Calculated properties

1. W(110), with half a layer of O in threefold hollows (2×1), surface W atom (bonded to 2 O and 10 W, and to F of the adsorbate; 1.2 Å below the adsorbate-free surface's top heavy atom) beside reacted MoF6 (split into F5Mo (on O and W) and F (on W)), coverage 0.88 per nm²: r²SCAN ΔSCF on r²SCAN+rVV10 geometries (remark: its lab check passed, but had no case like this; other products may be lower) W 4f7/2 BE (vs. E_F, one-point calibration to experiment) 31.83 eV, tungsten 4f7/2 core-electron binding energy shift (ΔCEBE) from the same level in the substrate 0.44 eV, W 4f7/2 initial-state shift vs. the substrate line 0.60 eV, W 4f7/2 core-level shift from the substrate line (final-state part only) -0.16 eV